First-principles data

Hf6GaBi2 (P-62m, No. 189), (10-10)-oriented surface, 19.7 Å slab by r2SCAN+SOC (remark: doubtful: it includes the strain energy of another functional's geometry) -> surface formation energy 1.42 J/m^2
AgAuPdSn (P3m1, No. 156), (11-20)-oriented surface, 6.2 Å slab by r2SCAN+D3(BJ)+SOC (remark: doubtful: it includes the strain energy of another functional's geometry) -> surface formation energy 1.00 J/m^2
In2AlBSb4 (Cm, No. 8), (010)-oriented surface, 8.6 Å slab by DFT-r2SCAN -> surface formation energy 0.35 J/m^2
Ti2FePtSb2 (I-42d, No. 122), (110)-oriented surface, 6.4 Å slab by DFT-PBEsol -> surface formation energy 1.79 J/m^2